Calculated properties

Formula, Symmetry, Case, Method, Strain-induced change in total energy [meV per atom], Uniaxial normal stress (compression negative) [GPa]
Sb₂SSeI₂, P2₁/m, -1.6% strain applied along the [001] axis, PBE+D3(BJ), 0.634, -0.417